Computed values

Calculations on substitutional Ir at the Ni site 1.6 Å below the Ni/Si-terminated NiSi(010) surface (shortest axis b, longest axis c) with RPBE on rescaled rev-vdW-DF2 geometries (remark: the same calculation in rev-vdW-DF2 missed its lab check on pure metals) yield a substitution energy of Ir for Ni relative to solid Ir and ferromagnetic bulk Ni of -0.43 eV and an energy of segregation from the corresponding site 5.0 Å deep to this site (negative if favorable) of -0.02 eV.
With rev-vdW-DF2, we obtain for the Si-terminated C49-TiSi2(021) surface with one Si atom 5.4 Å below it replaced by Ti (cell axes ordered a < c < b) (remark: this method missed its lab check on pure metals; the real surface would probably be partly covered by its own adatoms) a substitutional formation energy E_form (Ti supplied by solid titanium, Si removed to solid silicon) of 0.60 eV.
With RPBE on rescaled rev-vdW-DF2 geometries, we obtain for substitutional W on a top-layer N site of the TiN(100) surface (W moves off-site on relaxation) (remark: the same calculation in rev-vdW-DF2 missed its lab check on pure metals) a replacement energy of N by W, with solid W as the W source and gaseous NH3 minus 3/2 H2 as the N reservoir of 5.20 eV and an energy of segregation from the corresponding site 4.3 Å deep to this site (negative if favorable) of -4.87 eV.
Calculations on one silver atom incorporated substitutionally on the tantalum sublattice 0.6 Å beneath the epsilon-TaN(10-11) surface terminated by nitrogen (Ag moves off-site on relaxation) with rev-vdW-DF2 (remark: this method missed its lab check on pure metals; metastable, as the impurity lies lower away from the site) yield a substitutional formation energy E_form (Ag supplied by solid silver, Ta removed to solid tantalum) of 2.28 eV.
Calculations on the Si-terminated hexagonal MoSi2(10-11) surface with one Si atom 2.7 Å below it replaced by Ag with rev-vdW-DF2 (remark: this method missed its lab check on pure metals) yield a substitutional formation energy E_form (Ag supplied by solid silver, Si removed to solid silicon) of 2.22 eV and an energy of segregation from the corresponding site 4.5 Å deep to this site (negative if favorable) of -0.20 eV.
With r²SCAN+rVV10 on rescaled rev-vdW-DF2 geometries, we obtain for substitutional Ru at the Si site 0.7 Å below the Si/Ti-terminated TiSi(210) surface (in the b < c < a setting) (remark: the same calculation in rev-vdW-DF2 missed its lab check on pure metals) a substitutional formation energy E_form (Ru supplied by solid ruthenium, Si removed to solid silicon) of 1.43 eV and an energy of segregation from the corresponding site 5.0 Å deep to this site (negative if favorable) of -0.15 eV.
With rev-vdW-DF2, we obtain for Ga-doped Ru(10-11) (one substitutional Ga in the topmost layer) (remark: this method missed its lab check on pure metals) an energy change on replacing one ruthenium atom with gallium drawn from gaseous GaH3 less 3/2 H2, the removed atom going to solid ruthenium of -3.12 eV and an energy of segregation from the corresponding site 4.4 Å deep to this site (negative if favorable) of -1.62 eV.
With r²SCAN+rVV10 on rescaled rev-vdW-DF2 geometries, we obtain for Sc substituting for one Si atom at a depth of 4.1 Å in Si-terminated NbSi2(10-12) (remark: the same calculation in rev-vdW-DF2 missed its lab check on pure metals) a substitutional formation energy E_form (Sc supplied by solid scandium, Si removed to solid silicon) of 1.31 eV.
With rev-vdW-DF2, we obtain for one hafnium atom incorporated on the ruthenium sublattice of RuAl at 4.2 Å below the Al/Ru-terminated (110) face (remark: this method missed its lab check on pure metals) a substitutional formation energy E_form (Hf supplied by solid hafnium, Ru removed to solid ruthenium) of 0.21 eV.
With RPBE on rescaled rev-vdW-DF2 geometries, we obtain for a single rhodium solute atom on a substitutional site 4.4 Å below the (110) surface of tungsten (remark: the same calculation in rev-vdW-DF2 missed its lab check on pure metals) a substitutional formation energy E_form (Rh supplied by solid rhodium, W removed to solid tungsten) of 0.82 eV.